First-principles data

## aluminum nitride, oxygen on the nitrogen site paired with titanium on the aluminum site, charge +1, spin 1/2, about Cs symmetry, nucleus: Al with 4 N at 1.88 to 1.89 Å, 3.23 Å from the atom with the most spin
r2SCAN on HSE06 geometries results
e²qQ/h of ²⁷Al: -1.44 MHz
spin density integrated over the atom's Voronoi cell: 0.009 electrons

## alpha-Al2O3 (R-3c), Ga on Al's site next to interstitial O, charge +1, spin 1/2, about C1 symmetry, nucleus: Al with 6 O at 1.76 to 1.96 Å, 1.77 Å from the atom with the most spin
r2SCAN on HSE06 geometries results
e²qQ/h of ²⁷Al: -11.2 MHz
spin density integrated over the atom's Voronoi cell: -0.003 electrons